compound	symmetry	theory	VBM depth below vacuum [eV]
(11-20) In2Al3BiSb4 surface	R3m	r²SCAN+rVV10	4.95